Pt8Cu3AgGa4 (Immm) | PET-OMAD-S (machine-learned potential) | formation energy -0.46 eV atom⁻¹
ordered Hf0.5Ti0.5SeTe (No. 8), 2D form, 1L nanosheet | HSE06+D3(BJ) | computed energy gap 0.00 eV
TlFeBr3(001) surface (No. 62), 15.1 Å thick | HSE06 | magnetic moment per atom 0.80 μB/atom
Mg2CdSc3Ta3 (No. 42) | PBEsol (remark: doubtful: the average over energy may be far from the value at the Fermi level itself, and can even change the other way) | average DOS within approximately ±0.4 eV of the Fermi level 0.686 states/eV per atom